Computed values

compound, system, method, remark, binding energy E_b of the hafnium 4f7/2 level with respect to the vacuum level of the surface without adsorbates (calibrated to one measured line) [eV]
clean monoclinic HfO2(-111) slab, "surface Hf atom (bonded to 6 O, and to O of the adsorbate; 1.1 Å below the adsorbate-free surface's top heavy atom; one of 3 alike) beside the adsorbed product of the step Ti(OiPr)4 → Ti(OiPr)3* + OiPr*, areal coverage of 0.76 per square nanometer", HSE06 ΔSCF on r2SCAN+rVV10 geometries, "its lab check passed, but had no case like this; its calibration, in a metal, may not carry over; the product may have lower forms; less sure for a transition metal in a compound", 21.53